Calculated properties

Si8CGe7 (Pm), Ga substituting for Si (site 4 of 8), 12.5% Ga by PBEsol → density of states within about 0.4 eV of the Fermi level 0.163 states/eV per atom
CaCu2O3 (Pmmn), Zr substituting for Ca, 1 in 8 by r2SCAN-L → density of states within about 0.4 eV of the Fermi level 0.316 states/eV per atom
WAl5 (#182) by r2SCAN → density of states within about 0.4 eV of the Fermi level 0.174 states/eV per atom
PbNbF6 (#225), Ta_{Nb} defect, on 1 of 4 sublattice sites by PBEsol → density of states within about 0.4 eV of the Fermi level 1.008 states/eV per atom
Ti3Nb2 (I4/mmm), neutral H interstitial, 25-atom cell by HSE06 → density of states within about 0.4 eV of the Fermi level 1.052 states/eV per atom
MoSi2-type Au2Al (I4/mmm), Pb substituting for Al, 1 in 9 by r2SCAN → density of states within about 0.4 eV of the Fermi level 0.269 states/eV per atom
WMo (#146), O_{i}^0 defect, supercell of 32 atoms by PBEsol → density of states within about 0.4 eV of the Fermi level 0.596 states/eV per atom
IrCo6Ni (P-6m2) by PBEsol → density of states within about 0.4 eV of the Fermi level 1.090 states/eV per atom, spin polarisation near the Fermi level -23.37 %, largest spin moment on one atom 1.623 μB
Hf3GaN (#63), N_{i}^0 defect, supercell of 30 atoms by MGGAC → density of states within about 0.4 eV of the Fermi level 0.413 states/eV per atom
SrAg2BiF8 (#2) by PBEsol (remark: doubtful: the average over energy may be far from the value at the Fermi level itself, and can even change the other way) → density of states within about 0.4 eV of the Fermi level 0.474 states/eV per atom
Fe5CoPt2 (#139), V_{Co}^0 defect, supercell of 32 atoms by r2SCAN → density of states within about 0.4 eV of the Fermi level 0.788 states/eV per atom, spin polarisation near the Fermi level -66.57 %, net spin moment of the cell 66.92 μB, largest spin moment on one atom 3.025 μB
Rb2NaRuF6 (#225), Cu_{i}^0 defect, supercell of 30 atoms by LDA → density of states within about 0.4 eV of the Fermi level 0.525 states/eV per atom, spin polarisation near the Fermi level -43.24 %, net spin moment of the cell 1.825 μB, largest spin moment on one atom 0.569 μB